DFT results

- MnReRh4Al6 (#139): PBEsol+DMFT highest long-lived on-site d-electron moment in the paramagnetic (PM) phase 2.966 μ_B, max. instantaneous d moment 3.223 μ_B
- HfZrV10 (C2/m): PBEsol+DMFT highest long-lived on-site d-electron moment in the paramagnetic (PM) phase 0.816 μ_B, max. instantaneous d moment 2.061 μ_B, mass enhancement m*/m 1.469
- ZrNbAl4 (#191): PBEsol+DMFT highest long-lived on-site d-electron moment in the paramagnetic (PM) phase 0.499 μ_B, max. instantaneous d moment 1.814 μ_B, mass enhancement m*/m 1.263
- Hf2TiAl (#225): PBEsol+DMFT highest long-lived on-site d-electron moment in the paramagnetic (PM) phase 1.099 μ_B, max. instantaneous d moment 1.884 μ_B, mass enhancement m*/m 2.030
- V3Mo2 (#69): PBEsol+DMFT highest long-lived on-site d-electron moment in the paramagnetic (PM) phase 0.194 μ_B, max. instantaneous d moment 1.859 μ_B, mass enhancement m*/m 1.205
- SrNb2Pt2 (#139): PBEsol+DMFT highest long-lived on-site d-electron moment in the paramagnetic (PM) phase 0.308 μ_B, max. instantaneous d moment 1.817 μ_B, mass enhancement m*/m 1.176
- BaRuFeO6 (#149): PBEsol+DMFT highest long-lived on-site d-electron moment in the paramagnetic (PM) phase 2.833 μ_B, max. instantaneous d moment 3.091 μ_B
- 3R-MoSSe (R3m), -1.5% biaxial strain in the (0001) plane: PBEsol+DMFT highest long-lived on-site d-electron moment in the paramagnetic (PM) phase 0.029 μ_B, max. instantaneous d moment 1.735 μ_B
- MnSeF (#156), under +0.75% shear between [11-20] and [1-100]: PBEsol+DMFT highest long-lived on-site d-electron moment in the paramagnetic (PM) phase 4.513 μ_B, max. instantaneous d moment 4.577 μ_B
- SrZrRh2 (#123): PBEsol+DMFT highest long-lived on-site d-electron moment in the paramagnetic (PM) phase 0.034 μ_B, max. instantaneous d moment 1.129 μ_B, mass enhancement m*/m 1.060
- PtRh (#166): PBEsol+DMFT highest long-lived on-site d-electron moment in the paramagnetic (PM) phase 0.192 μ_B, max. instantaneous d moment 1.302 μ_B, mass enhancement m*/m 1.155
- Ti4ZnInO2 (#187), (10-10)-plane biaxial strain: +2.4%: PBEsol+DMFT highest long-lived on-site d-electron moment in the paramagnetic (PM) phase 0.253 μ_B, max. instantaneous d moment 1.647 μ_B, mass enhancement m*/m 1.306
- ZrIrCoAl (#216), (001)-plane biaxial strain: +2.4%: PBEsol+DMFT highest long-lived on-site d-electron moment in the paramagnetic (PM) phase 0.764 μ_B, max. instantaneous d moment 1.547 μ_B, mass enhancement m*/m 2.383
- CoPSe (Pmn21): PBEsol+DMFT highest long-lived on-site d-electron moment in the paramagnetic (PM) phase 0.025 μ_B, max. instantaneous d moment 1.317 μ_B, mass enhancement m*/m 1.159
- HfNi2P2 (#164): PBEsol+DMFT highest long-lived on-site d-electron moment in the paramagnetic (PM) phase 0.083 μ_B, max. instantaneous d moment 1.001 μ_B, mass enhancement m*/m 1.218
- NbGa (#63), (010)-plane biaxial strain: -1.5%: PBEsol+DMFT highest long-lived on-site d-electron moment in the paramagnetic (PM) phase 0.048 μ_B, max. instantaneous d moment 1.730 μ_B, mass enhancement m*/m 1.108
- HfCoGe2 (#129): PBEsol+DMFT highest long-lived on-site d-electron moment in the paramagnetic (PM) phase 0.197 μ_B, max. instantaneous d moment 1.407 μ_B, mass enhancement m*/m 1.248
- nickel carbodiimide (#166): PBEsol+DMFT highest long-lived on-site d-electron moment in the paramagnetic (PM) phase 1.770 μ_B, max. instantaneous d moment 1.837 μ_B
- vanadium disulfide (#205), constrained to the MnS2 lattice: PBEsol+DMFT highest long-lived on-site d-electron moment in the paramagnetic (PM) phase 2.782 μ_B, max. instantaneous d moment 3.010 μ_B
- RuCuAl4 (#166): PBEsol+DMFT highest long-lived on-site d-electron moment in the paramagnetic (PM) phase 0.056 μ_B, max. instantaneous d moment 1.341 μ_B, mass enhancement m*/m 1.052
- nickel monoaluminide (#59): PBEsol+DMFT highest long-lived on-site d-electron moment in the paramagnetic (PM) phase 0.052 μ_B, max. instantaneous d moment 0.965 μ_B, mass enhancement m*/m 1.221
- Sr2MnO3 (Immm), -1% uniaxial strain along [010]: PBEsol+DMFT highest long-lived on-site d-electron moment in the paramagnetic (PM) phase 4.523 μ_B, max. instantaneous d moment 4.573 μ_B
- FeIr3 (#123), (001)-plane biaxial strain: +0.75%: PBEsol+DMFT highest long-lived on-site d-electron moment in the paramagnetic (PM) phase 0.857 μ_B, max. instantaneous d moment 2.060 μ_B, mass enhancement m*/m 1.430
- TaNb (Fd-3m): PBEsol+DMFT highest long-lived on-site d-electron moment in the paramagnetic (PM) phase 0.130 μ_B, max. instantaneous d moment 1.732 μ_B, mass enhancement m*/m 1.061
- CuAu-I-type MnNi: PBEsol+DMFT highest long-lived on-site d-electron moment in the paramagnetic (PM) phase 3.420 μ_B, max. instantaneous d moment 3.601 μ_B
- RuGeSi (#189): PBEsol+DMFT highest long-lived on-site d-electron moment in the paramagnetic (PM) phase 0.079 μ_B, max. instantaneous d moment 1.457 μ_B, mass enhancement m*/m 1.108
- SrMo2Si2C (#123): PBEsol+DMFT highest long-lived on-site d-electron moment in the paramagnetic (PM) phase 0.179 μ_B, max. instantaneous d moment 1.725 μ_B, mass enhancement m*/m 1.149
- WRu2Li (Fm-3m): PBEsol+DMFT highest long-lived on-site d-electron moment in the paramagnetic (PM) phase 0.059 μ_B, max. instantaneous d moment 1.481 μ_B, mass enhancement m*/m 1.088
- MnIrCoGe (F-43m), at 6 GPa: PBEsol+DMFT highest long-lived on-site d-electron moment in the paramagnetic (PM) phase 3.545 μ_B, max. instantaneous d moment 3.704 μ_B
- CoNi3 (#139): PBEsol+DMFT highest long-lived on-site d-electron moment in the paramagnetic (PM) phase 1.311 μ_B, max. instantaneous d moment 1.762 μ_B, mass enhancement m*/m 2.689
- CoMnO3 (#148): PBEsol+DMFT highest long-lived on-site d-electron moment in the paramagnetic (PM) phase 2.955 μ_B, max. instantaneous d moment 3.135 μ_B
- Fe2Co4NiPtB4 (#38): PBEsol+DMFT highest long-lived on-site d-electron moment in the paramagnetic (PM) phase 1.642 μ_B, max. instantaneous d moment 2.234 μ_B